First-principles data

Ge<sub>2</sub>STe (No. 11), (010) surface plane, t<sub>film</sub> = 10.0 Å / DFT-HSE06 / electron affinity: 3.88 eV
Nb2C (P-3m1), Sb substituting for Nb, 1 in 18 / DFT-HSE06 / density of states within about 0.4 eV of the Fermi level: 0.265 states/eV per atom
PtRu<sub>2</sub>W (No. 63) / RPA@r2SCAN / formation energy: -0.26 eV per atom
AuSiSr (No. 187), Pb atom occupying a Si lattice site (PbSi), site fraction 1/8 / DFT-r2SCAN / lattice constant a: 4.359 Å / lattice constant c: 4.593 Å / mean distance from the doped site to its 3 nearest neighbours: 2.799 Å / change in volume per atom: 2.484 %